Simulation summary

α-cristobalite SiO2(101) slab terminated with chlorine at 4.9 atoms/nm², reaction Cl* + SiMe3(NMe2) → NMe2* + SiMe3Cl (SiMe3(NMe2) = (dimethylamino)trimethylsilane), lateral cell area: 1.63 nm²
functional: rev-vdW-DF2//r2SCAN+rVV10
remark: r2SCAN+rVV10 missed its lab check on barriers
activation barrier from the adsorbed state: 1.63 eV
ETS relative to the separated reactants: 1.25 eV

hydrogen-terminated silicon (111) with one Si-H bond per top-layer atom, etch step (*Si)3Si• + SF4(g) → (*Si)3SiF + SF3(g) (the dangling bond taking F from SF4), periodic slab with a lateral area of 1.15 nm²
functional: rev-vdW-DF2//r2SCAN+rVV10
remark: r2SCAN+rVV10 missed its lab check on barriers; semilocal DFT tends to lower or remove radicals' barriers
activation energy from the adsorbed state: 0.32 eV
TS energy relative to isolated reactants: -0.24 eV
reverse activation energy relative to the adsorbed products: 1.73 eV
overall barrier height (greatest energy of any state above any preceding one, desorption steps included): 0.32 eV